First-principles data

N₂O* → NO* + N* over Mo(110) carrying 1.1 PhMe/nm², in-plane cell area 1.75 nm²
functional: harmonic transition-state theory on r²SCAN+rVV10//rev-vdW-DF2
remark: the same calculation in rev-vdW-DF2 missed its lab check on clean surfaces' barriers; an adsorbed state may be short-lived; it may split as it lands
log10 of the forward rate constant in s⁻¹ (200 °C): 13.0
log10 of the forward rate constant in s⁻¹ (300 °C): 13.1
log10 of the forward rate constant in s⁻¹ (400 °C): 13.1